crystal & system & functional & remark & participation of the named motion in the band [%] \\
\hline
low-cristobalite SiO$_{2}$(101) (single-silanol coverage: 4.9 nm⁻²) & band of the skeletal bend at Mo bonded to three N and O (mixed with the skeletal bend at C bonded to three C and N; Mo-N stretch of N bonded to C and Mo; the higher in wavenumber of 2 such; one mode per cell) at the reacting site after the step O-H* + Mo(NtBu)2(NMe2)2 → O-Mo(NtBu)2(NMe2)* + HNMe2, slab model with a cell area of 1.6 nm² & r²SCAN+rVV10 & the product may have lower forms & 32 \\
otherwise H-passivated (110) surface of Si & band of the rock of SiH2 bonded to Cl and Si (mixed with the motion of the slab's own bonds; Si-Cl stretch of Cl bonded to Si; one mode per cell) at the reacting site after the step SiH2Cl2(g) → SiH2Cl* + Cl* (at two bonded surface atoms (bare Si and bare Si)), slab model with a cell area of 1.3 nm² & r²SCAN+rVV10 & the product may have lower forms & 27 \\